## acid dissociation equilibrium [Bi(C2H8N2)(H2O)5]³⁺ ⇌ [Bi(C2H8N2)(OH)(H2O)4]²⁺ + H⁺ in water, ligand, in any protonation state: ethylenediamine
ωB97M-V/SMD//B3LYP-D4 with no outer waters and a literature proton hydration energy results
remark: this method missed its lab check; the method's mean absolute error on like measurements is 4.1 log units
pKa at 25 °C: -2.2
standard Gibbs energy of reaction at 25 °C: -12.5 kJ/mol

## ionization of the monoanion [Sb(HO2)(OH)5]⁻ to the dianion [Sb(O2)(OH)5]²⁻ and H⁺ in aqueous media, ligand, in any protonation state: peroxide
ωB97M-V/SMD//B3LYP-D4 with no outer waters and a literature proton hydration energy results
remark: this method missed its lab check; the method's mean absolute error on like measurements is 4.1 log units
pKa at 25 °C: 17.9
standard Gibbs energy of reaction at 25 °C: 102.1 kJ/mol